According to r²SCAN+rVV10, SrAl2Br8 [P2/c] has a principal EFG component Vzz at the Sr site of -0.75 ×10²¹ V/m², a strontium electric field gradient (EFG) asymmetry parameter of 0.71, a magnitude of CQ(Sr) of 5.52 MHz, a Sr NQR frequency ν_NQR (highest line) of 0.882 MHz, a principal EFG component Vzz at the Al site of -0.48 ×10²¹ V/m² and an aluminum electric field gradient (EFG) asymmetry parameter of 0.25.
At the r²SCAN+rVV10 level, Rb4Y3ScTe8 [R-3m] shows a volume per atom of 36.0 Å³ per atom.
According to r²SCAN shifted to the HSE06 gap, Na4U3ZrN8 [R-3m] has a n∞ of 2.46, an optical permittivity ε_opt of 6.05, a refractive index n (λ = 589 nm) of 2.67, a zero-frequency electronic birefringence Δn(0) of 0.520, an optical birefringence at 589 nm of 0.724 and an absorption threshold for vertical transitions at α = 1 μm⁻¹ of 2.51 eV.
At the r²SCAN level, Sc3RuIn3Sn2 [P-62m] shows a PDOS(EF) of scandium 3d orbitals per eV per atom of Sc of 0.46, a PDOS(EF) of ruthenium 4d orbitals per eV per atom of Ru of 0.17, a PDOS(EF) of indium 5s orbitals per eV per atom of In of 0.015, a PDOS(EF) of indium 5p orbitals per eV per atom of In of 0.12, a PDOS(EF) of tin 5s orbitals per eV per atom of Sn of 0.006 and a PDOS(EF) of tin 5p orbitals per eV per atom of Sn of 0.058.
According to r²SCAN, Na2Pb(BO3)2 [R-3] has a Bader volume averaged over Na sites of 8.1 Å^3, a Bader volume averaged over Pb sites of 13.6 Å^3, a Bader volume averaged over B sites of 1.6 Å^3 and a Bader volume averaged over O sites of 15.3 Å^3.
According to r²SCAN, Mn6AlGe [P4/mmm] has a Fermi-level density of states of 0.48 per eV per atom.
According to r²SCAN, BaAu6Si2 [P4/mmm] has a Fermi-level density of states of 0.24 per eV per atom.
According to r²SCAN, Ca2RhPtZn [Imm2] has a n(Rh 4d) per atom summed over filled states of 8.9, a centroid of the occupied Rh 4d PDOS (EF = 0) of -1.85 eV, a n(Pt 5d) per atom summed over filled states of 9.4, a centroid of the occupied Pt 5d PDOS (EF = 0) of -3.11 eV, a n(Zn 3d) per atom summed over filled states of 10 and a centroid of the occupied Zn 3d PDOS (EF = 0) of -7.14 eV.
At the r²SCAN+rVV10 shifted to the HSE06 gap level, C10H16Br2N2O2S [P-1] shows a n∞ of 1.75, an optical permittivity ε_opt of 3.06, a refractive index n (λ = 589 nm) of 1.78, a zero-frequency electronic birefringence Δn(0) of 0.104, an optical birefringence at 589 nm of 0.115 and an Abbe number of 33.
According to r²SCAN, NbCoIr [P63/mmc] has a C_abs/V of a small sphere in water (400–700 nm) of 6.7 μm²/μm³ and a C_abs/V of a small sphere in water (700–1350 nm) of 2.8 μm²/μm³.
According to r²SCAN+rVV10, Ba3SnP3 [P21/c] has a principal EFG component Vzz at the Sn site of -4.45 ×10²¹ V/m² and a tin electric field gradient (EFG) asymmetry parameter of 0.33.
At the HSE level, Sr2MnInSe5 [Cmc21] shows a calculated bandgap of 0.00 eV.